Al$_{8}$Mn$_{4}$Yb (I4/mmm) by r²SCAN → average Yb Bader charge 1.33 e, average Mn Bader charge -1.14 e, average Al Bader charge 0.41 e